At the scalar-relativistic r2SCAN level, the Nb–Ba pair (neutral atoms, isolated) (lowest-lying electronic state obtained) shows a HOMO energy at 0.35 Å of -3.67 eV, a HOMO energy at 0.4 Å of -4.42 eV, a HOMO energy at 0.45 Å of -3.66 eV, a HOMO energy at 0.5 Å of -4.12 eV, a HOMO energy at 0.6 Å of -2.67 eV and a HOMO energy at 0.7 Å of -3.64 eV.

At the rev-vdW-DF2 level, an ordered monolayer of the carboxylic acid C7H6O2 (R-COOH → RCOO* + ½ H2, R = phenyl) on bare (100)-oriented TiN surface (remark: not checked against measurements; a small difference, which magnifies errors) shows a differential reaction energy per molecule from 3.20 to 3.74 molecules/nm² (negative = favorable) of -2.8 eV and a differential reaction energy per molecule from 3.74 to 4.48 molecules/nm² (negative = favorable) of -2.8 eV.